Simulation summary

[HISS + transition-state theory with r²SCAN prefactors] H interstitial in amorphous In-Ti-O (In:Ti = 5:1), 155-atom sample no. 4 (remark: a learned potential made the glass; the activation energy is too high, to judge by measurements on In-Ga-Zn oxides): activation energy E_a for diffusion of the defect with charge +1 between 100 and 400 °C = 1.01 eV, log₁₀(D₀ / cm² s⁻¹) for charge state +1, 100–400 °C = -1.5